DFT results

SiO2 on Si(001) (model 3), Si atom (bonded to 4 Si at 2.35 to 2.57 Å; 2.1 Å from the defect's centre; 7.7 Å into the Si from the interface) at a Si vacancy (charge -2; 8.8 Å into the Si from the interface) in a stack by PBEsol ΔSCF on HSE06 geometries (remark: atoms' shifts narrowly missed their lab check; one small model of the interface; the carrier is trapped on other atoms nearby; the frozen core made Si's shifts 12% too large in test molecules) → defect-induced shift in the Si 2p binding energy of the same atom -0.75 eV, ΔE<sub>B</sub>^initial(Si 2p) vs. the same atom without the defect -0.59 eV, final-state contribution to the Si 2p core-level shift relative to the same atom without the defect -0.16 eV